HSE06 run on Cr in Im-3m, (311) surface, 5.5 Å film (remark: doubtful: it includes the strain energy of another functional's geometry) finished: surface energy γ = 4.10 J/m^2; vs measured: Cr (bcc, Im-3m): mean surface energy = 2.32 J/m² (best value, extrapolated to 0 K)
SG4 run on FeSb3Se2Te2Y8 in C2/m (remark: doubtful: it includes the strain energy of another functional's geometry) finished: energy of mixing ΔE_mix (reference states: Y8FeSb3Te4 and Y8FeSb3Se4, both in space group R-3m) = -8.913 meV per atom
MACE-MPA-0 (machine-learned potential) run on In3PdPt2Ti3 in P-6 finished: Debye temperature (elastic) = 244.0 K
HSE06 run on Ca8In2Pt in C2/m (remark: doubtful: it includes the strain energy of another functional's geometry) finished: E_f = -0.42 eV/atom
r2SCAN run on Rh2AgGa2 in P4/mbm, neutral Ag vacancy, 30-atom cell finished: electronic DOS in a window of about ±0.4 eV centered on the Fermi energy = 0.354 states/eV per atom
HSE06+D3 run on Sr2ZnO2I2 in I4/mmm, sheet, 1 layer finished: cleaving energy = 0.18 J/m^2
BEEF-vdW run on AlAsGaSb in Pmc2_1 (remark: doubtful: the gap is so narrow that the bands may be inverted) finished: effective mass of electrons = 0.05 m_0
evGW@r²SCAN run on Ca2GeS4 in P2_1 finished: calculated max. energy gap near E_F = 4.647 eV, calculated energy gap between occupied and unoccupied states = 4.647 eV
LDA run on HfSn2S6 in C2/m finished: atomic volume = 21.6 Å³/atom
r2SCAN run on Sc5Ru4In in P4/mmm, (110) surface, 4.5 Å film finished: surface energy γ = 1.75 J/m^2
PET-MAD-S 1.6+D3(BJ) (machine-learned potential) run on Zr2Sn2S7Se in Pm, sheet, 2 layers finished: cleaving energy = 0.34 J/m^2
r²SCAN+rVV10 run on Se7TaTeW3 in P3m1, neutral Se-site vacancy (V_Se) (site 6 of 7), calculated in a cell of 48 atoms finished: electronic DOS in a window of about ±0.4 eV centered on the Fermi energy = 0.262 states/eV per atom
HSE06 run on InPtSr in P-62m, (10-10) slab, d_slab = 13.1 Å (remark: doubtful) finished: electronic DOS in a window of about ±0.2 eV centered on the Fermi energy = 0.455 states/eV per atom
r2SCAN run on Ag2AsMn2S6 in C2/m, (1 1 0) slab, d_slab = 15.2 Å (remark: not the ground state; doubtful) finished: work function φ = 5.04 eV
PBEsol run on AlGe2La2 in P4/mbm, neutral H at an interstitial site (H_i), 30-atom supercell, referenced to the pure elements finished: defect formation energy = -0.29 eV
HSE06 run on Cl6RbScTl2 in R3, substitutional Zn impurity at the Tl site (Zn_Tl) (site 1 of 2), 12.5% Zn substitution finished: calculated max. energy gap near E_F = 3.621 eV, net spin magnetisation per cell = 1 μB, highest spin magnetic moment among all atomic sites = 0.278 μB
PBEsol run on Ta3MoSi2C6 in P3m1, neutral Si-on-Mo antisite, 48-atom cell, from the pure elements finished: defect formation energy = -0.47 eV
HISS run on GaInSe3 in Cc, (0 1 0) slab, d_slab = 6.0 Å (remark: doubtful: it includes the strain energy of another functional's geometry) finished: surface energy γ = 0.31 J/m^2
SevenNet-l3i5 (machine-learned potential) run on B2FeMn2 in P4/mbm finished: C44 = 157.8 GPa, Hill-averaged Poisson ratio = 0.331, polycrystalline longitudinal sound velocity = 7.030 km/s, polycrystalline transverse sound velocity = 3.532 km/s, Debye temperature (elastic) = 574.2 K
r2SCAN run on C3Nb2Y2 in C2/m, (0 0 1) slab, d_slab = 10.9 Å finished: work function φ = 3.70 eV
PBEsol run on GeSc2Te4 in I-4m2 finished: E_f = -0.82 eV/atom
rev-vdW-DF2 run on InPd3 in Pm-3m finished: electronic DOS in a window of about ±0.4 eV centered on the Fermi energy = 0.768 states/eV per atom
LDA run on La3Ni2Si3 in Cmcm finished: electronic DOS in a window of about ±0.4 eV centered on the Fermi energy = 0.741 states/eV per atom
SOGGA run on BiO3Sc in Pnma, (1 0 0) slab, d_slab = 5.8 Å (remark: doubtful: it includes the strain energy of another functional's geometry) finished: surface energy γ = 0.88 J/m^2